{"compound": "polar o-phase (Pca21) Hf₀.₅Zr₀.₅O₂ (011) film with 8 layers of metal ions and vacuum on both sides", "system": "polar axis c, Hf and Zr in alternate planes, with 1 × (OH⁻ added on the positive face and H⁺ added on the negative face) per 37 Å² cell", "method": "HSE06 on r2SCAN+rVV10 geometries", "remark": "not checked against measurements; sensitive to the arrangement of H; the k-mesh can miss a band edge", "ionisation energy (polarization's positive face) [eV]": 7.79, "ionisation energy (polarization's negative face) [eV]": 6.36, "electron affinity (polarization's positive face) [eV]": 2.85, "electron affinity (polarization's negative face) [eV]": 1.42, "computed band gap (counting any surface states) [eV]": 4.9}
{"compound": "polar o-phase (Pca21) ZrO₂ (111) film with 5 layers of metal ions and vacuum on both sides", "system": "polar axis c, at -1.5% biaxial strain, bare", "method": "r2SCAN+rVV10", "remark": "not checked against measurements; the k-mesh can miss a band edge", "ionisation energy (polarization's positive face) [eV]": 5.37, "ionisation energy (polarization's negative face) [eV]": 7.33, "electron affinity (polarization's positive face) [eV]": 2.56, "electron affinity (polarization's negative face) [eV]": 4.53, "computed band gap (counting any surface states) [eV]": 2.8}
{"compound": "m-HfO₂ (110) slab in vacuum (P21/c, 8 cation layers)", "system": "with 3 NH3 taken up on each face per 38 Å² cell", "method": "r2SCAN+rVV10", "remark": "not checked against measurements; some molecules are loosely bound and turn easily; sensitive to the arrangement of H; the k-mesh can miss a band edge", "ionisation energy (mean of both faces) [eV]": 5.39, "electron affinity (mean of both faces) [eV]": 0.89, "computed band gap (counting any surface states) [eV]": 4.5}
{"compound": "freestanding ZnO thin film with (101̄0) orientation and 6 cation layers derived from the wurtzite structure (P63mc)", "system": "at -2% biaxial strain, bare", "method": "r2SCAN+rVV10", "remark": "not checked against measurements; the k-mesh can miss a band edge", "ionisation energy (mean of both faces) [eV]": 5.89, "electron affinity (mean of both faces) [eV]": 4.85, "computed band gap (counting any surface states) [eV]": 1.0}
{"compound": "I41/amd TiO₂ (anatase) as a freestanding (112) slab 6 cation layers thick", "system": "with 1 H2O taken up on each face per 29 Å² cell", "method": "HSE06 on r2SCAN+rVV10 geometries", "remark": "this method missed its lab check; sensitive to the arrangement of H; the k-mesh can miss a band edge", "ionisation energy (from the bulk band edge, mean of both faces) [eV]": 8.10}